Calculated properties

According to DFT-PBEsol, fcc cobalt has a lattice constant a of 3.467 Å. When Co (Fm-3m) is measured, a = 3.55 Å (β, fcc).

According to mBEEF, MnAsSe₄ (space group P1̄) has a magnetic moment of 0.40 μB per atom.

At the r2SCAN+SOC level, a neutral nitrogen monovacancy (VN) (next to 3 Mo and 3 Nb) in MoNb₃N₄ (space group P6̄m2) (simulation box of 32 atoms) shows a density of states within about 0.4 eV of the Fermi level of 0.330 states/eV per atom.

According to HSE06+D3(BJ), a free-standing 2D crystal of VHfSe₄ (space group P2₁/m) (2 monolayers) has a computed band gap of 0.00 eV.

At the DFT-r2SCAN level, a bromine substitutional on sulfur (BrS) (site 7 of 12) in germanium disulfide (space group Pc) (site fraction 1/24) shows a largest spin moment on one atom of 0.266 μB.

According to DFT-r2SCAN, a (100)-oriented slab of CuAg₂Mg (approximately 10 Å in thickness, {110}-oriented in the parent tetragonal frame, palladium in place of the outermost silver) has a computed band gap of 0.00 eV.

At the DFT-PBEsol level, Al₂GaFe₃(101) (space group P4/mmm) (10.8 Å thick layer) shows a magnetic moment of 0.49 μB per atom.

At the DFT-PBEsol level, a neutral gallium-on-antimony antisite (GaSb) in Ga₂SbBi (space group P4̄m2) (32 atoms per supercell, pure elements as reference) (remark: doubtful) shows a formation energy of 0.55 eV.

At the DFT-r2SCAN level, AuLuSi (space group P6̄m2) shows a density of states within about 0.2 eV of the Fermi level of 0.197 states/eV per atom.

At the SevenNet-l3i5 (machine-learned potential) level, TaNb₄ZrGe₄ (space group P4/m) shows a bulk modulus of 156 GPa.

At the DFT-r2SCAN level, the (110) surface of Sc5NiAg4 (space group P4/mmm) (9.3 Å film) shows a density of states within about 0.2 eV of the Fermi level of 0.921 states/eV per atom.

According to DFT-r2SCAN, Al substituting for Ge (next to 2 C and 2 Ge) in Ge4SiC (space group I-4m2) (1 in 20) has a density of states within about 0.4 eV of the Fermi level of 0.125 states/eV per atom.

At the HSE06+D3(BJ) level, Al₂Se₂S₃ (space group C2/m) shows a formation energy of -0.73 eV per atom.

At the r2SCAN+D3(BJ)-ATM level, ordered InP₀.₅As₀.₅ (space group Cm) (remark: doubtful: it includes the strain energy of another functional's geometry) shows a formation energy of -0.37 eV per atom.

According to DFT (LDA), Ga₃AlNi₄Mn₄Nb₄ (space group P4̄3m) has a volume of 12.6 Å³ per atom.

According to DFT-PBEsol, a tin substitutional on bismuth (SnBi) in Bi₂CuY₆ (space group P31m) (site fraction 1/6) has a spin polarisation near the Fermi level of -0.84 % and a largest spin moment on one atom of 0.258 μB.

According to MN15, a neutral Se vacancy (site 4 of 6) in Mg3Cd5Se8 (space group Pm) (32-atom cell) has a computed widest gap near the Fermi level of 3.711 eV and a computed gap between filled and empty levels of 3.711 eV.

According to DFT-r2SCAN, RuLaGe(100) (space group P4/nmm) (8.6 Å thick layer) has a surface energy of 1.17 J/m².

According to DFT-HSE06, Mn substituting for Cu (site 3 of 3) in Pt2Cu5Zn (space group Pbam) (1 in 20) has a density of states within about 0.4 eV of the Fermi level of 0.172 states/eV per atom, a spin polarisation near the Fermi level of -5.53 %, a net spin moment of the cell of 4.706 μB and a largest spin moment on one atom of 4.299 μB.

At the vdW-DF3-opt1 level, a neutral arsenic monovacancy (VAs) (site 2 of 7) in Al₅Ga₂As₇ (space group R3m) (42 atoms per supercell, pure elements as reference) (remark: doubtful: it includes the strain energy of another functional's geometry) shows a formation energy of 3.05 eV.

At the SCAN level, CsH (space group P63/mmc) (remark: doubtful: it includes the strain energy of another functional's geometry) shows a formation energy of -0.27 eV per atom. Experiment gives CsH (rock-salt, Fm-3m) a formation enthalpy of -54.2 kJ/mol (298 K).

At the PET-OMAD-S (machine-learned potential) level, the (010) surface of Mo3GeSi5 (space group Imm2) (14.4 Å film) shows a surface energy of 2.74 J/m².

According to DFT-PBEsol, AgZr₄Hf(110) (space group P4/mmm) (8.8 Å thick layer) has a computed band gap of 0.00 eV.

According to PBEsol+DMFT, Fe2Ru4InGa (space group P4/mmm) has a largest lasting moment of a d shell in the paramagnet of 2.692 μB and a largest instantaneous moment of a d shell of 2.892 μB.

According to DFT-PBEsol, AgBiOSe (space group P4/nmm) has an electron effective mass of 0.15 electron masses.

According to DFT-r2SCAN, Ni4Cu (space group I4/m) (remark: doubtful: it includes the strain energy of another functional's geometry) has a formation energy of 0.04 eV per atom.

At the DFT-PBEsol level, CuIr₄ (space group I4/m) shows a bulk modulus of 338 GPa.

According to DFT-PBEsol, CuPdSc₂ (space group P4/mmm) has a volume of 17.0 Å³ per atom.

At the DFT-HSE06 level, a neutral Li interstitial in Cd2Zn4S5Se (space group Cm) (36-atom cell, from the pure elements) (remark: doubtful: it includes the strain energy of another functional's geometry) shows a formation energy of 0.31 eV.

At the PBEsol+DMFT level, Cr substituting for Cu in chalcopyrite CuAlS2 (space group I-42d) (1 in 10) shows a largest lasting moment of a d shell in the paramagnet of 4.694 μB and a largest instantaneous moment of a d shell of 4.728 μB.

At the DFT-r2SCAN level, a (110)-oriented slab of magnesium acetylide (thickness ≈ 14 Å, Si substituted for the outermost C) shows an ionization energy of 5.66 eV.

According to r2SCAN+rVV10, a silicon substitutional on bismuth (SiBi) in GeBi₂Te₄ (space group R3̄m) (site fraction 1/8) has a lattice constant a of 4.287 Å, a lattice constant c of 41.74 Å, a mean distance from the doped site to its 6 nearest neighbours of 2.993 Å and a change in volume per atom of -2.738 %.